Task: estimate the r²SCAN+rVV10 result for trigonal Hg3HfTe2F6 in P-3m1.
Answer: electron effective mass mn* (density of states) 0.85 m0, effective density of states in the conduction band at room temperature 2e+19 cm^-3, E_CB2 − E_CB1 1.06 eV, effective mass (holes) 1.4 m0, effective hole mass for density of states calculations 3.0 m0 and Nv at room temperature 1.3e+20 cm^-3

Task: estimate the r²SCAN+U+rVV10 result for KWCl6 in C2/c.
Answer: electron effective mass mn* (density of states) 7.3 m0, effective density of states in the conduction band at room temperature 4.9e+20 cm^-3, separation between the lowest conduction band and the next one of the same spin 0.00 eV, effective mass (holes) 8.2 m0, effective hole mass for density of states calculations 7.8 m0 and Nv at room temperature 5.4e+20 cm^-3

Task: estimate the r²SCAN+rVV10 result for rhombohedral CsScTe2 in R-3m.
Answer: electron effective mass mn* (density of states) 1.5 m0, effective density of states in the conduction band at room temperature 4.8e+19 cm^-3, E_CB2 − E_CB1 1.11 eV, effective mass (holes) 0.45 m0, effective hole mass for density of states calculations 0.99 m0 and Nv at room temperature 2.5e+19 cm^-3

Task: estimate the r2SCAN meta-GGA result for rhombohedral MgScAlO4 in R3m.
Answer: electron effective mass mn* (density of states) 9.9 m0, effective density of states in the conduction band at room temperature 7.8e+20 cm^-3, E_CB2 − E_CB1 0.31 eV, effective mass (holes) 2.7 m0, effective hole mass for density of states calculations 11 m0 and Nv at room temperature 9.2e+20 cm^-3

Q: What does r2SCAN meta-GGA give for Li2AgInCl6 in R3?
A: The electron effective mass mn* (density of states) is 0.55 m0, the effective density of states in the conduction band at room temperature is 1e+19 cm^-3, the E_CB2 − E_CB1 is 2.68 eV, the effective mass (holes) is 6.2 m0, the effective hole mass for density of states calculations is 6.9 m0 and the Nv at room temperature is 4.6e+20 cm^-3.

Task: estimate the r²SCAN+rVV10 result for triclinic C7H16F3NO3S in P-1.
Answer: electron effective mass mn* (density of states) 1.1 m0, effective density of states in the conduction band at room temperature 3e+19 cm^-3, E_CB2 − E_CB1 0.66 eV, effective mass (holes) 38 m0, effective hole mass for density of states calculations 17 m0 and Nv at room temperature 1.7e+21 cm^-3

Q: What does r²SCAN+rVV10 give for α-PbO2-type CaCl2?
A: The electron effective mass mn* (density of states) is 1.7 m0, the effective density of states in the conduction band at room temperature is 5.4e+19 cm^-3, the E_CB2 − E_CB1 is 0.00 eV, the effective mass (holes) is 3.7 m0, the effective hole mass for density of states calculations is 4.7 m0 and the Nv at room temperature is 2.5e+20 cm^-3.

Q: What does r2SCAN meta-GGA give for trigonal KRuInH6 in P312?
A: The electron effective mass mn* (density of states) is 1.3 m0, the effective density of states in the conduction band at room temperature is 3.6e+19 cm^-3, the E_CB2 − E_CB1 is 1.61 eV, the effective mass (holes) is 10 m0, the effective hole mass for density of states calculations is 14 m0 and the Nv at room temperature is 1.3e+21 cm^-3.

Q: What does r2SCAN meta-GGA give for tetragonal AgBeAsO4 in I-4?
A: The electron effective mass mn* (density of states) is 0.41 m0, the effective density of states in the conduction band at room temperature is 6.5e+18 cm^-3, the E_CB2 − E_CB1 is 4.42 eV, the effective mass (holes) is 3.3 m0, the effective hole mass for density of states calculations is 13 m0 and the Nv at room temperature is 1.2e+21 cm^-3.

Q: What does r2SCAN meta-GGA give for monoclinic Ba2YAlO5 in P21/c?
A: The electron effective mass mn* (density of states) is 0.63 m0, the effective density of states in the conduction band at room temperature is 1.3e+19 cm^-3, the E_CB2 − E_CB1 is 0.30 eV, the effective mass (holes) is 5.6 m0, the effective hole mass for density of states calculations is 8.3 m0 and the Nv at room temperature is 6e+20 cm^-3.

Q: What does r2SCAN meta-GGA give for AgCu2F6 in P21/c?
A: The electron effective mass mn* (density of states) is 11 m0, the effective density of states in the conduction band at room temperature is 8.6e+20 cm^-3, the separation between the lowest conduction band and the next one of the same spin is 0.00 eV, the effective mass (holes) is 8.1 m0, the effective hole mass for density of states calculations is 5.7 m0 and the Nv at room temperature is 3.4e+20 cm^-3.

Task: estimate the r2SCAN meta-GGA result for CsAg(SeO4)2 in C2/m.
Answer: electron effective mass mn* (density of states) 9.6 m0, effective density of states in the conduction band at room temperature 7.5e+20 cm^-3, E_CB2 − E_CB1 4.19 eV, effective mass (holes) 3.2 m0, effective hole mass for density of states calculations 5.8 m0 and Nv at room temperature 3.5e+20 cm^-3

Q: What does r²SCAN+rVV10 give for monoclinic Cs2Li2PuS4 in C2/m?
A: The electron effective mass mn* (density of states) is 7.1 m0, the effective density of states in the conduction band at room temperature is 4.7e+20 cm^-3, the separation between the lowest conduction band and the next one of the same spin is 0.06 eV, the absolute energy difference between the majority- and minority-spin conduction band edges is 1.27 eV, the effective mass (holes) is 1.7 m0 and the effective hole mass for density of states calculations is 4.2 m0.

Task: estimate the r²SCAN+rVV10 result for monoclinic K2OsBr4Cl2 in C2/m.
Answer: electron effective mass mn* (density of states) 9.6 m0, effective density of states in the conduction band at room temperature 7.4e+20 cm^-3, separation between the lowest conduction band and the next one of the same spin 0.00 eV, effective mass (holes) 2.1 m0, effective hole mass for density of states calculations 3.4 m0 and Nv at room temperature 1.5e+20 cm^-3

Q: What does r²SCAN+U+rVV10 give for rhombohedral Mg3MnCl8 in R-3m?
A: The electron effective mass mn* (density of states) is 6.8 m0, the effective density of states in the conduction band at room temperature is 4.5e+20 cm^-3, the separation between the lowest conduction band and the next one of the same spin is 0.00 eV, the effective mass (holes) is 2.1 m0, the effective hole mass for density of states calculations is 3.2 m0 and the Nv at room temperature is 1.4e+20 cm^-3.

Task: estimate the r²SCAN+rVV10 result for triclinic FrTlS4 in P1.
Answer: electron effective mass mn* (density of states) 1.4 m0, effective density of states in the conduction band at room temperature 4.1e+19 cm^-3, E_CB2 − E_CB1 0.56 eV, effective mass (holes) 1.4 m0, effective hole mass for density of states calculations 3.3 m0 and Nv at room temperature 1.5e+20 cm^-3